orthorhombic CuGeO$_3$ (Pmma), zinc-for-germanium substitution (Zn$_{\mathrm{Ge}}$), 1 in every 8 substituted | r2SCAN+rVV10 (remark: not the ground state) | ΔE$_{sub}$ 2.64 eV
Al$_3$Ti$_2$ (100) surface (I4/mmm), film thickness 5.6 Å | DFT-HSE06 (remark: doubtful: it includes the strain energy of another functional's geometry) | surface energy 1.52 J/m2
HfPtS$_2$Se$_2$ (P$\bar{3}$m1), antimony-for-selenium substitution (Sb$_{\mathrm{Se}}$), 1 in every 8 substituted | DFT (LDA) (remark: doubtful: it includes the strain energy of another functional's geometry) | ΔE$_{sub}$ 0.96 eV
AuCo$_2$Sn$_4$ (0001) surface (R$\bar{3}$m), film thickness 9.0 Å | SCAN+rVV10 (remark: doubtful: it includes the strain energy of another functional's geometry) | surface energy 1.11 J/m2
CoIr$_2$Zn (11$\bar{2}$0) surface (R3m), film thickness 6.7 Å | PBEsol+DMFT | largest screened d-shell local moment in the paramagnetic phase 1.274 μB | max. instantaneous d moment 1.775 μB | QP mass enhancement 2.224
Fe3Pt2Ni (P4/mmm), (101) surface, 10.3 Å film | DFT-r2SCAN | magnetization M 1.84 μB/atom
Ag$_6$Au$_5$Sn (001) surface (Immm), film thickness 12.3 Å | DFT-PBEsol (remark: doubtful) | N(E) within ~0.2 eV of E$_F$ 0.251 states/eV per atom
Fe$_2$Gd (Fd$\bar{3}$m) | DFT-PBEsol | cell parameter a 7.117 Å; vs expt.: a = 7.39 Å (MgCu2 type (C15), X-ray diffraction)
Ag$_8$GaZn$_2$, (001)-oriented slab, thickness t ≈ 12 Å (ordered-cell indices) | DFT-PBEsol | cell parameter a 4.111 Å | unit cell dimension b 14.13 Å | mean NN distance 2.704 Å | geometric thickness (center to center of the outermost atoms) 11.29 Å
Hf$_4$Se$_5$Te$_3$ (Pm), neutral hydrogen interstitial (H$_{\mathrm{i}}$), relative to the pure elements, supercell of 24 atoms | PET-OMat-S+D3(BJ) (machine-learned potential) | defect formation enthalpy ΔH$_f$ 0.57 eV
AgCsF$_6$RbSc (R3) | BEEF-vdW (remark: doubtful) | E$_f$ -3.10 eV/atom
AgCd$_4$Pd$_4$ (Imm2) | MS-PBEl (remark: doubtful: it includes the strain energy of another functional's geometry) | E$_f$ -0.26 eV/atom
Co$_4$Ga$_5$Rh (P4/mmm), neutral missing rhodium atom (V$_{\mathrm{Rh}}$), 40 atoms/cell | r2SCAN+rVV10 | N(E) within ~0.4 eV of E$_F$ 0.451 states/eV per atom | spin polarization around the Fermi energy 13.88 % | total spin magnetic moment of the cell 8.072 μB | largest local magnetic moment (spin contribution) 0.746 μB
CaGeO3 perovskite (Pnma), Se substituting for Ge, 1 in 8 | DFT-HSE06 | calculated maximum gap around the Fermi energy 3.531 eV | calculated HOMO-LUMO energy gap ΔE$_{HL}$ 3.531 eV
La4H3FCl8 (Imm2) | r2SCAN+D3(BJ) | volume per atom 23.1 A^3/atom
Cu$_2$GeSSe$_2$ (Imm2) | DFT-HSE06 (remark: doubtful: it includes the strain energy of another functional's geometry) | E$_f$ -0.34 eV/atom
Cu$_2$PdSc$_2$ (P4/mbm), niobium-for-scandium substitution (Nb$_{\mathrm{Sc}}$), 1 in every 12 substituted | SG4 | N(E) within ~0.4 eV of E$_F$ 0.794 states/eV per atom
Br$_3$ClCo$_4$Se$_4$ (P1) | SCAN+rVV10 (remark: doubtful) | hole effective mass (harmonic mean over directions) 1.786 m₀
CGe$_6$Si$_3$ (I$\bar{4}$m2), boron-for-carbon substitution (B$_{\mathrm{C}}$), 1 in every 5 substituted | DFT-r2SCAN | ΔE$_{sub}$ -1.39 eV
As$_2$B$_5$Cu$_{10}$In$_5$S$_{18}$ (P1), dopants on nearby sites | DFT-HSE06 (remark: doubtful: it includes the strain energy of another functional's geometry) | defect pairing energy (negative when pairing is favourable) 0.137 eV
Ru$_3$V (111) surface (Pm$\bar{3}$m), film thickness 13.0 Å | rMS-RPBEl | work function Φ 4.62 eV
Ca$_2$SSe$_3$Sn$_2$ (I4/mmm) | DFT-r2SCAN | E$_f$ -1.38 eV/atom
Cd2Hg3S3Se2 (Imm2), (010) surface, 4.2 Å film | DFT-r2SCAN | E$_{vac}$ − E$_{VBM}$ 5.76 eV
Sb$_2$TaZr$_5$ (C2/c), arsenic-for-antimony substitution (As$_{\mathrm{Sb}}$), 1 in every 8 substituted | DFT-HSE06 | N(E) within ~0.4 eV of E$_F$ 0.613 states/eV per atom